Calculations on TiRuRhMg in No. 216 with r2SCAN-L yield a density of states within about 0.2 eV of the Fermi energy of 0.629 states/eV per atom and a ⟨v_F⟩ of 4.766 10⁵ m/s.